DFT results

According to DD-RSH-CAM, interstitial N in 2H-tungsten diselenide has a 300 K emission peak width (FWHM) for capture of a VBM hole by the -1 charge state of 0.17 eV.

According to r2SCAN+rVV10 with HSE06 band edges, a vacancy on the P sublattice in BaCaZnP$_2$ (Cmc2$_1$) (4a site at x = 0, y = 0.45, z = 0.51, growth conditions giving the lowest defect formation energy) (remark: further charges may be stable) has an energy of defect formation with the Fermi level at the gap centre of 1.05 eV.

At the r2SCAN+rVV10 with HSE06 band edges level, a F-on-Bi antisite in Ca$_2$BiF (P2$_1$/c) (optimal growth conditions for forming the defect) (remark: further charges may be stable) shows an E$_f$(q = +2, E$_F$ = E$_{VBM}$) of -0.01 eV, an E$_f$(q = +1, E$_F$ = E$_{VBM}$) of 0.55 eV and an E$_f$(q = 0, E$_F$ = E$_{VBM}$) of 1.77 eV.

According to r2SCAN, a disordered solid solution of CdGe$_{0.375}$Si$_{0.625}$P$_2$ (I$\bar{4}$2d) has an alloy mixing energy E$_{mix}$ of 1.0 meV per atom, an Ω (regular solution model) of 0.018 eV per shared site, a calculated density of 4.19 g cm⁻³ and a V/V$_{Vegard}$ − 1 of 0.0 %.